compound & symmetry & case & method & result \\
\hline
ScIn4N5 & - & (100) slab, film thickness ~7 Å, {310}-oriented with respect to the parent cubic axes, Al in place of the outermost In & PBEsol & calculated band gap 0.2 eV \\
rhombohedral Ti2ZrMoC4 & No. 160 & - & PBEsol & energy of formation -0.7 eV/atom \\
Ta8Pd & - & (100) film, about 10 Å thick & PBEsol & work function 4.0 eV \\
Ti3Rh2Pd & P4/mmm & (110) surface, 8.2 Å film & HSE06 & density of states within about 0.2 eV of the Fermi level 0.661 states/eV per atom \\